## copper contact on InGaAs₂(110)
r2SCAN with HSE06 band edges results
remark: this method failed a lab check: a barrier's change between two contacts on one III–V crystal; this method failed a lab check: a barrier's change between two nitrides or other such compounds on Si or Ge
Schottky barrier to the conduction band: 0.01 eV

## Pbcn Mo2C(010) on Pmc21 ScAlN2(010) [wurtzite (10-10)]
r2SCAN+rVV10 with HSE06 band edges results
remark: this method failed a lab check: a barrier's change between two metals on one substrate
Schottky barrier to the conduction band: 2.01 eV
Schottky barrier to the valence band: 2.20 eV

## orthorhombic nickel monosilicide (011)/orthorhombic zinc monoantimonide (001)
r2SCAN+rVV10 with HSE06 band edges results
remark: this method failed a lab check: a barrier's change between two metals on one substrate
Schottky barrier to the conduction band: 0.45 eV
Schottky barrier to the valence band: 0.13 eV

## tetragonal niobium arsenide (001)/matlockite-type barium hydride chloride (001)
r2SCAN+rVV10 with HSE06 band edges results
remark: this method failed a lab check: a barrier's change between two metals on one substrate
Schottky barrier to the conduction band: 2.52 eV
Schottky barrier to the valence band: 1.91 eV

## tetragonal Pd₄Se(110)/cubic polonium dioxide (110)
r2SCAN+rVV10 with HSE06 band edges results
remark: this method failed a lab check: a barrier's change between two metals on one substrate
Schottky barrier to the conduction band: 0.02 eV

## CrB-type tantalum monoboride (010)/sillenite-type Bi₁₂GeO₂₀(100)
r2SCAN+rVV10 with HSE06 band edges results
remark: this method failed a lab check: a barrier's change between two metals on one substrate
Schottky barrier to the conduction band: 0.41 eV

## film of CuAu(101) on orthorhombic perovskite-type lanthanum indate (010)
r2SCAN+rVV10 with HSE06 band edges results
Schottky barrier to the conduction band: 2.34 eV

## NiAs-type rhodium monotelluride (101̄0)/cubic silicon(100)
r2SCAN+rVV10 with HSE06 band edges results
remark: this method failed a lab check: a barrier's change between two metals on one substrate
Schottky barrier to the conduction band: 0.86 eV
Schottky barrier to the valence band: 0.25 eV

## a-Al₀.₇Pr₀.₃O₁.₅ gate dielectric on 4H-SiC
r2SCAN with hybrid band edges results
remark: a learned potential made the glass; this method failed a lab check: barrier for electrons; 4f levels left out
conduction band offset (Al₀.₇Pr₀.₃O₁.₅ relative to 4H-SiC): 1.028 eV

## tetragonal yttrium disilicide (103)/rhombohedral GST124(0001)
r2SCAN+rVV10 with HSE06 band edges results
remark: this method failed a lab check: a barrier's change between two metals on one substrate
Schottky barrier to the conduction band: -0.09 eV
Schottky barrier to the valence band: 0.22 eV

## tungsten contact on InGaAs₂(110)
r2SCAN with HSE06 band edges results
remark: this method failed a lab check: a barrier's change between two contacts on one III–V crystal; this method failed a lab check: a barrier's change between two nitrides or other such compounds on Si or Ge
Schottky barrier to the conduction band: -0.21 eV

## Er₃Si₅ contact on InGaAs₂(001)
r2SCAN with HSE06 band edges results
remark: this method failed a lab check: a barrier's change between two contacts on one III–V crystal; this method failed a lab check: a barrier's change between two nitrides or other such compounds on Si or Ge; 4f levels left out
Schottky barrier to the conduction band: -0.36 eV
Schottky barrier to the valence band: 0.87 eV

## cubic Ni₃Ge(111)/cubic lead selenide (111)
r2SCAN+rVV10 with HSE06 band edges results
remark: this method failed a lab check: a barrier's change between two metals on one substrate
Schottky barrier to the conduction band: -0.05 eV

## Cu3Au(111) on LaInO3(010) (orthorhombic perovskite structure)
r2SCAN+rVV10 with HSE06 band edges results
Schottky barrier to the conduction band: 2.19 eV

## a-Nb₂Si₂O₉ gate dielectric on gallium nitride
r2SCAN with hybrid band edges results
remark: a learned potential made the glass; this method failed a lab check: barrier for electrons
conduction band offset (Nb₂Si₂O₉ relative to GaN): 1.172 eV

## amorphous Nb0.8Y0.2O2.3 on monolayer WSe2
r2SCAN with hybrid band edges results
remark: a learned potential made the glass; this method failed its lab check
conduction band offset (Nb₀.₈Y₀.₂O₂.₃ relative to WSe₂): -0.102 eV